diamond cubic elemental silicon, substitutional Co (Co_Si), charge -1, spin 1, about Cs symmetry, nucleus: Si with 1 Co at 2.31 Å and 3 Si at 2.33 to 2.38 Å, 2.31 Å from the atom with the most spin, mean of 2 alike | PBEsol on HSE06 geometries | net spin within the atom's Voronoi cell 0.093 electrons